r²SCAN run on substitutional As on Si site 1 (3 Ge and 1 Si neighbors) in layer 3 of the a-Ti₀.₅₀(Si,Ge)0.50/Si₀.₅Ge₀.₅ interface (sample 7) finished: volume change on adding the dopant = 2.95 Å³, residual energy E_res after removing the dopant = 0.00011 eV, absolute residual ΔV after dopant removal = 0.11 Å³
r²SCAN run on P substituting for Si in atomic layer 1 of the interface between amorphous Ti₀.₅₀Si₀.₅₀ and Si (site 3, coordinated by 4 Ti and 2 Si, sample 7) finished: volume change on adding the dopant = -0.744 Å³, residual energy E_res after removing the dopant = 0.00048 eV, absolute residual ΔV after dopant removal = 0.098 Å³